Compound, Symmetry, Case, Theory, Remark, Relaxation volume in charge state +2 with the Fermi level at the valence band maximum [Å^3], "Relaxation volume for q = +2, EF at the CBM [Å^3]", "∂E^f/∂ε_biax, (001) plane, tensile ε > 0, q = +2, EF = VBM [meV/%]", "∂E_form/∂ε for [100] uniaxial loading with free lateral relaxation, tensile strain positive, charge +2, Fermi energy at the VBM [meV/%]"
IGZO, P2/m, "In-site W paired with interstitial F, ordered cations, ground-state configuration in each charge state", DD-r²SCAN, not checked against measurements, 10.4, 17.7, 72, 57